wurtzite GaN with Mg on 16.7% of the cation sites and Ti on 16.7% of the cation sites, (0001) film at -2% biaxial strain, one quasi-random Ga32Mg8Ti8N48 cell
functional: r²SCAN+rVV10
mean Bader charge on Mg atoms: 1.70 e